Calculations on the band of the Ru-C stretch of CH bonded to two C and Ru (the higher in wavenumber of 2 such; one mode per cell) at the reacting site after the step Si-H* + RuCp2 → Si-Ru(C5H5)* + CpH on (2×1)-reconstructed Si(100) surface with each dimer atom capped by a single H (1.2 nm² cell) with DFT-PBEsol (remark: the product may have lower forms) yield a harmonic vibrational wavenumber ν̃ of 432 cm-1.

With DFT-PBEsol, we obtain for the band of the Hf-N stretch of N bonded to two C and Hf (mixed with the skeletal bend at N bonded to two C and Hf; the lower in wavenumber of 2 such; 2 modes per cell) at the reacting site before the step O-H* + O-Hf(NEtMe)3* → (O)2Hf(NEtMe)2* + HNEtMe (earlier: Hf(NEtMe)4 binds at O-H and loses NEtMe as HNEtMe) on amorphous SiO2 with 4.1 OH per nm² (1.5 nm² cell) (remark: such values missed their lab check in r2SCAN+rVV10; one small patch, and a learned potential made the glass) an intensity-weighted band center in the harmonic approximation of 500 cm-1.